DFT results

| Crystal | Symmetry | Method | Enthalpy of formation [eV/atom] |
|---|---|---|---|
| Cu3TaPdTe4 | #111 | r2SCAN meta-GGA | -0.2 |